{"formula": "InAlNSb", "sg": "P-4m2", "xc": "r2SCAN meta-GGA", "calculated density [g cm⁻³]": 5.643, "mean nearest-neighbor separation [Å]": 2.240, "unit-cell parameter a [Å]": 3.631, "c lattice constant [Å]": 12.39, "mean distance between the nitrogen site and the 4 closest atoms [Å]": 2.072}
{"formula": "K2Na3Ag3Se4", "sg": "Cm", "case": "-2% biaxial strain in the (001) plane", "xc": "DFT (PBE)", "electron effective mass [m0]": 0.26}